Calculated properties

With HSE06 (partly with r2SCAN force constants) + T-matrix and Boltzmann transport, we obtain for substitutional gadolinium in Si (charge state +1, off-center Gd, free-carrier scattering neglected) (remark: the same calculation in r2SCAN missed its lab check on dopants that give free carriers; from a small supercell, whose images affect the defect strongly) a number density of defects degrading the 300 K lattice thermal conductivity by 10% of 1e+18 cm⁻³ and a number density of defects degrading the 300 K lattice thermal conductivity by 50% of 2.3e+19 cm⁻³.
Calculations on a cobalt substitutional on aluminum in α-Al2O3 (space group R-3c) (neutral defect, directionally averaged) with r2SCAN + T-matrix and Boltzmann transport (remark: this method missed its lab check) yield a number density of defects degrading the 300 K lattice thermal conductivity by 10% of 1.5e+20 cm⁻³.
Calculations on a phosphorus substitutional on aluminum in AlN (charge state +2, free-carrier scattering neglected, directionally averaged) with r2SCAN + T-matrix and Boltzmann transport (remark: this method missed its lab check on dopants that give free carriers; the defect's scattering is probably a little low) yield a number density of defects degrading the 300 K lattice thermal conductivity by 10% of 2.9e+19 cm⁻³ and a number density of defects degrading the 300 K lattice thermal conductivity by 50% of 5.2e+20 cm⁻³.
With HSE06 (partly with r2SCAN force constants) + T-matrix and Boltzmann transport, we obtain for fluorine at an interstitial site in GaN (charge state -1, free-carrier scattering neglected, directionally averaged) (remark: the same calculation in r2SCAN missed its lab check on dopants that give free carriers; the defect's scattering is probably a little low) a number density of defects degrading the 300 K lattice thermal conductivity by 10% of 2.1e+19 cm⁻³ and a number density of defects degrading the 300 K lattice thermal conductivity by 50% of 2.9e+20 cm⁻³.
With PBEsol (partly with r2SCAN force constants) + T-matrix and Boltzmann transport, we obtain for a hydrogen substitutional on nitrogen in c-BN (defect charge +1, spin moment 1 μB, phonon-electron scattering not included) (remark: the same calculation in r2SCAN missed its lab check on dopants that give free carriers; the defect's scattering is probably a little low; leaves out scattering by the defect's spin or reorientation; from a small supercell, whose images affect the defect strongly) a number density of defects degrading the 300 K lattice thermal conductivity by 10% of 2.8e+18 cm⁻³ and a number density of defects degrading the 300 K lattice thermal conductivity by 50% of 4.1e+19 cm⁻³.
Calculations on Ti on Si's site in beta-Si3N4 (space group P63/m) (neutral, averaged over directions) with PBEsol (partly with r2SCAN force constants) + T-matrix and Boltzmann transport (remark: the same calculation in r2SCAN missed its lab check; this method makes the pure crystal's conductivity far too high; a defect's relative effect may be much too large) yield a number density of defects degrading the 300 K lattice thermal conductivity by 10% of 8.5e+18 cm⁻³ and a number density of defects degrading the 300 K lattice thermal conductivity by 50% of 1.3e+20 cm⁻³.
With HSE06 (partly with r2SCAN force constants) + T-matrix and Boltzmann transport, we obtain for a fluorine substitutional on oxygen in MgO (charge state +1, free-carrier scattering neglected) (remark: the same calculation in r2SCAN missed its lab check on dopants that give free carriers; the defect's scattering is probably a little low) a number density of defects degrading the 300 K lattice thermal conductivity by 10% of 1.2e+20 cm⁻³.
Calculations on a nitrogen substitutional on germanium in zinc-blende GeSi (ordered structure, neutral defect with 1 unpaired electron, N relaxed off-site) with PBEsol (partly with r2SCAN force constants) + T-matrix and Boltzmann transport (remark: the same calculation in r2SCAN missed its lab check; leaves out scattering by the defect's spin or reorientation; from a small supercell, whose images affect the defect strongly; the real, disordered material conducts heat much less well) yield a number density of defects degrading the 300 K lattice thermal conductivity by 10% of 3.2e+18 cm⁻³ and a number density of defects degrading the 300 K lattice thermal conductivity by 50% of 4.3e+19 cm⁻³.
With PBEsol (partly with r2SCAN force constants) + T-matrix and Boltzmann transport, we obtain for substitutional iridium in C (space group Fd-3m) (charge state +1, free-carrier scattering neglected) (remark: the same calculation in r2SCAN missed its lab check on dopants that give free carriers; from a small supercell, whose images affect the defect strongly) a number density of defects degrading the 300 K lattice thermal conductivity by 10% of 1.3e+18 cm⁻³ and a number density of defects degrading the 300 K lattice thermal conductivity by 50% of 2e+19 cm⁻³.
Calculations on a nickel substitutional on carbon in 3C-SiC (space group F-43m) (neutral charge state) with HSE06 (partly with r2SCAN force constants) + T-matrix and Boltzmann transport (remark: the same calculation in r2SCAN missed its lab check; may not be converged in the phonon mesh; from a small supercell, whose images affect the defect strongly) yield a number density of defects degrading the 300 K lattice thermal conductivity by 10% of 8.9e+17 cm⁻³ and a number density of defects degrading the 300 K lattice thermal conductivity by 50% of 2e+19 cm⁻³.
Calculations on a germanium substitutional on phosphorus in GaP (charge state -1, free-carrier scattering neglected) with r2SCAN + T-matrix and Boltzmann transport (remark: this method missed its lab check on dopants that give free carriers; the defect's scattering is probably a little low) yield a number density of defects degrading the 300 K lattice thermal conductivity by 10% of 9.3e+18 cm⁻³ and a number density of defects degrading the 300 K lattice thermal conductivity by 50% of 1.7e+20 cm⁻³.
Calculations on a beryllium substitutional on aluminum in B3 AlP (charge state -1, free-carrier scattering neglected) with PBEsol (partly with r2SCAN force constants) + T-matrix and Boltzmann transport (remark: the same calculation in r2SCAN missed its lab check on dopants that give free carriers; the defect's scattering is probably a little low) yield a number density of defects degrading the 300 K lattice thermal conductivity by 10% of 4.8e+19 cm⁻³ and a number density of defects degrading the 300 K lattice thermal conductivity by 50% of 8.1e+20 cm⁻³.
Calculations on H on O's site in rutile SnO2 (space group P42/mnm) (charge +1, no free-carrier scattering, averaged over directions) with PBEsol (partly with r2SCAN force constants) + T-matrix and Boltzmann transport (remark: the same calculation in r2SCAN missed its lab check on dopants that give free carriers; the defect's scattering is probably a little low; rough, as a distortion around the defect is nearly unstable) yield a number density of defects degrading the 300 K lattice thermal conductivity by 10% of 1.8e+19 cm⁻³ and a number density of defects degrading the 300 K lattice thermal conductivity by 50% of 2.9e+20 cm⁻³.
With r2SCAN + T-matrix and Boltzmann transport, we obtain for Fe on In's site in ZnInGaO4 (space group R3m) (ordered model, neutral, 5 unpaired electrons, averaged over directions) (remark: this method missed its lab check; leaves out scattering by the defect's spin or reorientation; the real, disordered material conducts heat much less well) a number density of defects degrading the 300 K lattice thermal conductivity by 10% of 2.3e+20 cm⁻³.
With PBEsol (partly with r2SCAN force constants) + T-matrix and Boltzmann transport, we obtain for a vacancy on O's site in alpha-Ga2O3 (space group R-3c) (charge +2, no free-carrier scattering, averaged over directions) (remark: the same calculation in r2SCAN missed its lab check on dopants that give free carriers; the defect's scattering is probably a little low; the change in the bonds probably reaches beyond the atoms calculated; a lower structure may have been missed; this charge state may not be the stable one) a number density of defects degrading the 300 K lattice thermal conductivity by 10% of 6.4e+19 cm⁻³ and a number density of defects degrading the 300 K lattice thermal conductivity by 50% of 9.1e+20 cm⁻³.
With HSE06 (partly with r2SCAN force constants) + T-matrix and Boltzmann transport, we obtain for a germanium substitutional on aluminum in AlAs (charge state +1, free-carrier scattering neglected) (remark: the same calculation in r2SCAN missed its lab check on dopants that give free carriers; the defect's scattering is probably a little low) a number density of defects degrading the 300 K lattice thermal conductivity by 10% of 1.4e+19 cm⁻³ and a number density of defects degrading the 300 K lattice thermal conductivity by 50% of 1.9e+20 cm⁻³.
Calculations on iron at an interstitial site in cubic BAs (neutral charge state, spin magnetic moment 2 μB) with r2SCAN + T-matrix and Boltzmann transport (remark: this method missed its lab check; leaves out scattering by the defect's spin or reorientation) yield a number density of defects degrading the 300 K lattice thermal conductivity by 10% of 3.6e+17 cm⁻³ and a number density of defects degrading the 300 K lattice thermal conductivity by 50% of 3.9e+18 cm⁻³.
With HSE06 (partly with r2SCAN force constants) + T-matrix and Boltzmann transport, we obtain for a nitrogen substitutional on arsenic in InAs (neutral charge state) (remark: the same calculation in r2SCAN missed its lab check) a number density of defects degrading the 300 K lattice thermal conductivity by 10% of 3.1e+19 cm⁻³ and a number density of defects degrading the 300 K lattice thermal conductivity by 50% of 5.3e+20 cm⁻³.
Calculations on Mo on In's site in bixbyite In2O3 (space group Ia-3) (C2-symmetric In site, charge +3, no free-carrier scattering) with PBEsol (partly with r2SCAN force constants) + T-matrix and Boltzmann transport (remark: the same calculation in r2SCAN missed its lab check on dopants that give free carriers; the defect's scattering is probably a little low) yield a number density of defects degrading the 300 K lattice thermal conductivity by 10% of 3.9e+19 cm⁻³ and a number density of defects degrading the 300 K lattice thermal conductivity by 50% of 7.7e+20 cm⁻³.
With r2SCAN + T-matrix and Boltzmann transport, we obtain for substitutional cadmium in Ge (charge state -2, free-carrier scattering neglected) (remark: this method missed its lab check on dopants that give free carriers) a number density of defects degrading the 300 K lattice thermal conductivity by 10% of 7.6e+18 cm⁻³ and a number density of defects degrading the 300 K lattice thermal conductivity by 50% of 1.9e+20 cm⁻³.
Calculations on an arsenic substitutional on boron in zinc-blende BP (space group F-43m) (defect charge +1, spin moment 1 μB, phonon-electron scattering not included) with HSE06 (partly with r2SCAN force constants) + T-matrix and Boltzmann transport (remark: the same calculation in r2SCAN missed its lab check on dopants that give free carriers; leaves out scattering by the defect's spin or reorientation; from a small supercell, whose images affect the defect strongly) yield a number density of defects degrading the 300 K lattice thermal conductivity by 10% of 1.2e+18 cm⁻³ and a number density of defects degrading the 300 K lattice thermal conductivity by 50% of 2.8e+19 cm⁻³.